Computed values

formula, system, method, remark, final-state energy relative to the neutral site and a free H atom [eV]
V_O near the SiO₂/GaN interface on the polar faces of GaN, "6.1 Å into the amorphous SiO2 from interface 1, the Ga face, (0001), of GaN against SiO2, total charge 0, reaction: Si-Si + a free H atom → Si• + H-Si, or a bridge of H", DFT (r2SCAN), one path at one site in one model; not checked against measurements, -2.06